First-principles data

Task: estimate the HSE06 ΔSCF on r2SCAN+rVV10 geometries result for an O atom (in C2H6HfO2; bonded to C and Hf; accepting an H bond from O; one of 2 alike) of the adsorbed product of the step O-H* + O-Hf(OMe)3* → (O)2Hf(OMe)2* + MeOH (earlier: Hf(OMe)4 monomer binds at O-H and loses OMe as MeOH) on SiO2 (amorphous, 4.1 surface OH per nm²) (0.69 nm⁻² coverage) (remark: not checked against measurements; one small patch, and a learned potential made the glass; the surface is metastable, as it has a lower form; the product may have lower forms).
Answer: change in oxygen 1s binding energy from that of oxygen bonded to carbon and hafnium in hafnium(IV) methoxide vapour 0.60 eV

Task: estimate the HSE06 on r2SCAN geometries result for a metal with a share of the trapped electrons at an O vacancy (charge 0) in amorphous InGaZnO4 (cooled at 270 K/ps) (remark: such values missed their lab check, which had only other elements; a learned potential made the glass; some sites aren't minima in HSE06; some sites include a lasting rearrangement of the glass).
Answer: 28-site mean of the magnitude of C_Q = eQV_zz/h for In-115 where the atom in question is In 258 MHz, min. absolute ¹¹⁵In QCC (C_Q, 28 In sites) 129 MHz, ¹¹⁵In nuclear quadrupole coupling constant C_Q (absolute value, maximum over 28 indium sites) 421 MHz, 1σ spread in the magnitude of C_Q(¹¹⁵In) across 28 In sites 87 MHz, ¹¹⁵In NMR quadrupolar coupling magnitude abs(C_Q), averaged over the 5 sites with 3 In–O bonds each 327 MHz and ¹¹⁵In NMR quadrupolar coupling magnitude abs(C_Q), averaged over the 16 sites with 4 In–O bonds each 242 MHz

Q: What does HSE06 ΔSCF on r2SCAN+rVV10 geometries give for an N atom (in C9H24HfN3; bonded to 2 C and Hf, and to Zn of the surface; one of 2 alike) of the adsorbed product of the step Hf(NEtMe)4 → Hf(NEtMe)3* + NEtMe* on bare wurtzite ZnO(10-10) (coverage 0.75 per nm²) (remark: its lab check passed, but had no case like this; the product may have lower forms)?
A: The N 1s XPS binding energy referred to the vacuum level of the surface before adsorption and calibrated to a single measured peak is 403.53 eV.

Task: estimate the PBEsol ΔSCF on r2SCAN+rVV10 geometries result for a C atom (in C5H13AlO; bonded to 3 H and C; one of 2 alike) of reacted AlMe2(OiPr) (inserted into a surface Si-Si bond) on hydrogen-passivated Si(100)-2×1 surface with a single H on every dimer atom (0.85 nm⁻² coverage) (remark: its lab check passed, but had no case like this; other products may be lower).
Answer: C 1s XPS binding energy referred to the vacuum level of the surface before adsorption and calibrated to a single measured peak 289.85 eV

Q: What does ωB97M-V//ωB97X-D3(BJ) give for the gas-phase dissociative ionization e⁻ + Pt(cod) → Pt⁺ + cod + 2 e⁻ (cod: 1,5-cyclooctadiene) (remark: not checked against measurements; far from the other functionals; includes a large, rough spin-orbit shift)?
A: The 0 K thermochemical limit for the reaction is 10.90 eV.

Task: estimate the PBEsol ΔSCF on r2SCAN geometries result for an O atom (bonded to 2 Al at 1.73 to 1.75 Å with an angle of 145°; 4.1 Å into the amorphous Al2O3 from the electrode's outer plane) in a stack of a-Al2O3 between two TiN(001) contacts (5.2 extra O/nm²) (remark: atoms' shifts narrowly missed their lab check; one small model of the interface; the stack has a lower, rebuilt form; the oxide's binding energies are probably too high).
Answer: O 1s CEBE (zero at E_F, scale calibrated to one measured line) 529.78 eV

Q: What does HSE06 on r2SCAN geometries give for an In atom (bonded to 5 O; to 6 O without the defect; 2.38 Å from the defect) at an O vacancy (charge +2; the missing O was bonded to 3 In and 1 Ga; nearest metals Ga at 2.1 Å, In at 2.3 Å, In at 2.4 Å, In at 2.8 Å and Zn at 2.9 Å) in amorphous In-Ga-Zn oxide (In:Ga:Zn = 3:2:1) (remark: such values missed their lab check, which had only other elements; a learned potential made the glass; includes a lasting rearrangement of the glass)?
A: The ¹¹⁵In quadrupolar coupling constant C_Q is 219 MHz.

Q: What does LAK on r2SCAN geometries give for an O atom (bonded to 2 In and 2 Zn at 1.95 to 2.36 Å) in amorphous In-Zn mixed oxide with a molar In-to-Zn ratio of 1:2 (quenched sample no. 1, free of defects) (remark: such values missed their lab check; a learned potential made the glass; the sign means little, as η is near 1)?
A: The ¹⁷O NMR quadrupolar coupling parameter C_Q is 1.19 MHz.

Task: estimate the rev-vdW-DF2//r2SCAN+rVV10 result for (cyclopentadienyl)tris(dimethylamido)hafnium adsorbed on a full inhibitor layer of C6H6 (bound by C6H6 → C6H5* + ½ H2; 2.7 per nm²), less one molecule per cell, on W (110), bare (supercell area of 1.48 nm²) (remark: not checked against measurements).
Answer: adsorption energy for molecular (undissociated) adsorption, negative if favourable -1.77 eV

Task: estimate the PBE0-D3(BJ) result for gaseous Ti(NMe2)(OMe)3.
Answer: Ti-L bond length (L bound through N) 1.885 Å, Ti-L bond length (L bound through O) 1.799 Å, IAO atomic charge at the Ti centre 1.46 e and Bader charge of the central Ti atom 2.26 e

Task: estimate the transition-state theory on r2SCAN+rVV10 result for the etch step *PtCl3 + *Cl → PtCl4(g) (the Pt is an adatom, and takes Cl from the terrace) on Pt(111) with 0.9 Cl/nm² on the terrace (cell area 1.07 nm²) (remark: not checked against measurements; its electronic state is in doubt; the products lie above the transition state).
Answer: log10(k [s⁻¹]) of the activated step at 25 °C 3.3, log10(k [s⁻¹]) of the activated step at 250 °C 7.3 and log10(k [s⁻¹]) of the activated step at 600 °C 9.5

Q: What does HSE06 give for a substitutional As impurity at the Si site neighboring O at an interstitial site in 4H-SiC (4H polytype, charge 0, spin 1/2, on the quasi-cubic site of Si, about C1 symmetry, nucleus: C with 4 Si at 1.88 to 1.90 Å, 3.52 Å from the atom with the most spin) (remark: this charge is never the stable one; probably depends on the cell's size)?
A: The ¹³C Fermi contact term a is 35.1 MHz, the dipolar ¹³C hyperfine coupling constant T (A∥ = a_iso + 2T) is 0.26 MHz, the ∫(ρ↑ − ρ↓) dV over the atom's Voronoi cell is 0.007 electrons, the local s-channel spin population (PAW-sphere projection) is 0.005 electrons and the p-projected spin magnetization within the atom's PAW sphere is 0.001 electrons.

Task: estimate the RPBE ΔSCF on r2SCAN+rVV10 geometries result for an O atom (bonded to S, and to Rh of the surface) of intact adsorbed SO2 on bare (111)-oriented rhodium surface (1.01 nm⁻² coverage) (remark: not checked against measurements).
Answer: O 1s binding energy shift relative to O bonded to S in gas-phase SO2 (work function of the adsorbate-free surface added) -4.59 eV

Task: estimate the HSE06 on r2SCAN geometries result for an O atom (neighbours Ga at 1.89 Å (which has 3 O), Ga at 1.93 Å (4 O), Ga at 2.09 Å (5 O), In at 2.35 Å (6 O); 3.69 Å from the defect) at an O vacancy holding one H (charge 0; as H on metal; the missing O was bonded to 2 Ga; nearest metals Ga at 1.6 Å, Ga at 1.9 Å, Ga at 2.6 Å, In at 3.2 Å and Ga at 3.5 Å) in amorphous In-Ga mixed oxide with a molar In-to-Ga ratio of 1:2 (remark: a learned potential made the glass; it may ionize in a larger cell; this form is never the stable one in HSE06).
Answer: l = 0 component of the spin population in the atom's PAW augmentation sphere 0.007 electrons and p-projected spin density integrated over the atomic PAW sphere 0.049 electrons

Q: What does r2SCAN give for an O atom (bonded to 2 In and 2 Zn; 3.18 Å from the defect) at interstitial H (charge +1; as a hydroxyl; nearest metals Zn at 2.2 Å, Zn at 2.5 Å, In at 2.6 Å, In at 2.8 Å and In at 2.8 Å) in amorphous mixed oxide of indium, gallium and zinc in the atomic proportions 1:1:2 (remark: not checked against measurements; a learned potential made the glass; without the cell's charged background, about 0.2 eV higher per unit of positive charge; with the core hole its sign may differ)?
A: The initial-state chemical shift of the O 1s binding energy from its mean in the defect-free film is -0.12 eV and the initial-state chemical shift of the O 1s XPS binding energy from the same atom's defect-free value is 0.04 eV.

Q: What does a collision-limit estimate on r2SCAN-D4//PBE0-D3(BJ) give for the gas-phase reaction In(NHtBu)3 → In(NHtBu)2 + NHtBu (remark: not checked against measurements)?
A: The upper bound on log10(k∞/s⁻¹) at 200 °C is -5.9, the upper bound on log10(k∞/s⁻¹) at 300 °C is -1.2 and the upper bound on log10(k∞/s⁻¹) at 400 °C is 2.0.

Q: What does r2SCAN give for an O atom (bonded to 2 In and 2 Zn; 2.99 Å from the defect) at interstitial H (charge -1; as H on metal; nearest metals Zn at 1.7 Å, Zn at 1.7 Å, Zn at 2.6 Å, Zn at 2.6 Å and Zn at 2.7 Å) in amorphous In-Zn oxide (In:Zn = 1:3) (remark: not checked against measurements; a learned potential made the glass; usually not the lowest form at this charge; without the cell's charged background, about 0.2 eV higher per unit of positive charge; with the core hole its sign may differ)?
A: The initial-state chemical shift of the O 1s binding energy from its mean in the defect-free film is -0.12 eV and the initial-state chemical shift of the O 1s XPS binding energy from the same atom's defect-free value is -0.61 eV.

Task: estimate the optB88-vdW//rev-vdW-DF2 result for the splitting of adsorbed NH into hydrogen and nitrogen adatoms on the nickel-terminated (100) face of delta-phase Ni2Si (axes chosen so that b < a < c) (remark: not checked against measurements).
Answer: reaction energy relative to isolated adsorbed species, without coadsorbate interactions 0.64 eV

Q: What does r2SCAN+rVV10 give for polar orthorhombic (Pca21) ZrO2 with Fe on 18.8% of the cation sites and compensating vacancies on 4.69% of the O sites (stress-free, one quasi-random Zr26Fe6O61 cell)?
A: The effective coordination number of Fe is 5.1, the average bond length of Fe is 2.004 Å, the effective coordination number of Zr is 6.5, the average bond length of Zr is 2.134 Å, the effective coordination number of O is 3.3 and the average bond length of O is 2.109 Å.

Q: What does r2SCAN+rVV10 give for a top Hf atom (originally bonded to 5 F and 1 O) carrying 3 CH3 (the surface has 3 F fewer) on amorphous HfO2 surface with an F coverage of 6.7 nm⁻² (cell area 1.19 nm²) (remark: one patch of a glass that a learned potential made; the surface is metastable, as it has a lower form)?
A: The Bader atomic charge of Hf is 2.48 e, the summed ligand Bader charge is -1.64 e, the outward relaxation of the Hf atom is -0.03 Å, the shortest hafnium–surface bond length is 1.98 Å and the number of bonds anchoring the hafnium atom to the surface that remain is 3.

Q: What does r2SCAN+rVV10 on rescaled rev-vdW-DF2 geometries give for subsurface H_i in Cu(100) (1.7 hydrogen atoms per nm², in the most stable of the sites lying up to 2.15 Å under the surface) (remark: the same calculation in rev-vdW-DF2 missed its lab check on pure metals)?
A: The ΔE_abs for ½ H2(g) → H(abs) (exothermic negative) is 0.57 eV and the energy relative to adsorbed H is 0.82 eV.

Q: What does HSE06-D3//r2SCAN+rVV10 give for GaMe3 adsorbed on bare rutile TiO2(110) (coverage 0.87 per nm², reacted: split into GaC2H6 (on O) and CH3 (on O), 1 Ga-C bond opened) (remark: not checked against measurements; electrons probably enter the slab's conduction band, so it's sensitive to the cell and method; depends on the slab's thickness; other products may be lower)?
A: The reactive adsorption energy relative to the gas-phase molecule (negative = exothermic) is -1.06 eV.

Q: What does ωB97M-V/SMD//B3LYP-D4 with no outer waters give for the reaction [Ga(NO3)(H2O)5]²⁺ + NO3⁻ ⇌ [Ga(NO3)2(H2O)4]⁺ + H2O in aqueous solution (ligand, in any protonation state: nitrate) (remark: this method missed its lab check; the method's mean absolute error on like measurements is 8.1 log units)?
A: The common logarithm of the equilibrium binding constant at 25 °C is 1.7 and the standard reaction free energy ΔG° at 25 °C is -9.5 kJ mol⁻¹.

Task: estimate the harmonic transition-state theory on optB88-vdW//rev-vdW-DF2 result for the reaction MoOCl4* → MoCl4* + O* on Si-terminated Mo5Si3(110) (remark: the same calculation in rev-vdW-DF2 missed its lab check on barriers; it probably has a faster way to split; further bonds break past the saddle).
Answer: 200 °C forward rate constant, log10(k/s⁻¹) 9.7, 300 °C forward rate constant, log10(k/s⁻¹) 10.2, 400 °C forward rate constant, log10(k/s⁻¹) 10.6 and log10 of the reactive sticking coefficient at 300 °C 0.0